Calculated properties

With PET-OMat-S (machine-learned potential), we obtain for Bi2CoIn2Ni in R3m, No. 160 (+1.5% [0001] uniaxial strain) an atomic volume of 22 A^3/atom.

With r²SCAN, we obtain for GaSbTi6 in P-6m2, No. 187 (pressure: 10 GPa) a (V − V0)/V0 of -6.550 %.

With HSE06, we obtain for KLaO6TiZr in P2/m, No. 10 (pressure: 6 GPa) a calculated lowest direct band-gap energy E_dir of 4.011 eV.

With PBE, we obtain for AlN6Sc5 in C2/m, No. 12 (-0.5% [100] uniaxial strain) an energy relative to the unstrained structure of 0.373 meV/atom and a longitudinal stress in uniaxial tension (+) or compression (−) of -1.960 GPa.

Calculations on a 2D form of Ga6S3Se2Te (uniaxial strain εxx = -0.8%, x ∥ shortest lattice vector) with HSE06@PBE (remark: doubtful) yield an E_vac − E_CBM of 3.8 eV.

Calculations on ordered Sn0.25Ge0.75 in P6_3mc, No. 186 (+3% [0001] uniaxial strain) with PET-OMat-S (machine-learned potential) yield an atomic volume of 28 A^3/atom.

With PBEsol, we obtain for ordered GaAs0.6Sb0.4 in Cm, No. 8 an atomic volume of 25 A^3/atom.

Calculations on a 2D form of PtS2Se2Zr (+1.5% in-plane biaxial strain) with r²SCAN yield a lowest ω_opt(Γ) (< 0 if imaginary) of 61.84 cm^-1.